crystal, symmetry, system, theory, mean-field Néel temperature T_N from HSE06 energy mapping [K], "θCW (HSE06, fit to magnetic configurations) [K]", magnon band width W_mag (HSE06 fit to spin configurations) [meV], HSE06 magnon velocity vm by the energy-mapping method [km s⁻¹]
Li₈Mn₅O₁₀, P1, transition: Néel, HSE06 fit to orders, 146, -136, 20, 2.9